{"formula": "orthorhombic NdBCSe", "sg": "Cmce, No. 64", "xc": "r2SCAN+rVV10", "volume per atom [Å3/atom]": 15.7}
{"formula": "triclinic CoTa2F12·2H2O", "sg": "P1, No. 1", "xc": "r2SCAN+rVV10", "density [g cm⁻³]": 4.27, "energy relative to competing phases [meV per atom]": 32, "energy of cohesion [eV per atom]": 4.88}
{"formula": "rhombohedral GaMoTe2Se", "sg": "R3m, No. 160", "xc": "DFT-HSE06", "calculated smallest direct band-gap energy E_g,dir [eV]": 1.24, "calculated fundamental gap including spin–orbit effects [eV]": 0.96}
{"formula": "tetragonal Mg8Cd8Zn15PtTe32", "sg": "P-4, No. 81", "xc": "HSEsol", "density [g cm⁻³]": 5.40, "energy relative to competing phases [meV per atom]": 46}